DFT results

AuSe$_2$O$_5$ (space group C2/c, No. 15); r2SCAN+rVV10; rate of change of the band gap with pressure -16.0 meV/GPa; calculated hydrostatic deformation potential of the gap (dE_g/dlnV) 0.45 eV; calculated derivative of the smallest direct gap with respect to ln V 0.45 eV; fractional change in magnetic moment per fractional change in volume -0.15; bulk modulus (K) 27.9 GPa
SrMgBiH (space group P4/nmm, No. 129); r²SCAN; rate of change of the band gap with pressure -68.7 meV/GPa; calculated hydrostatic deformation potential of the gap (dE_g/dlnV) 2.34 eV; bulk modulus (K) 34.1 GPa
Ag$_3$TaTe$_4$ (space group P$\bar{4}$3m, No. 215); r2SCAN+rVV10; rate of change of the band gap with pressure -32.6 meV/GPa; calculated hydrostatic deformation potential of the gap (dE_g/dlnV) 0.72 eV; calculated derivative of the smallest direct gap with respect to ln V 0.53 eV; bulk modulus (K) 22.2 GPa
Pb2(SeO4)F2 (space group C2/c); r²SCAN; rate of change of the band gap with pressure -45.7 meV/GPa; calculated hydrostatic deformation potential of the gap (dE_g/dlnV) 2.91 eV; calculated derivative of the smallest direct gap with respect to ln V 1.46 eV; bulk modulus (K) 63.8 GPa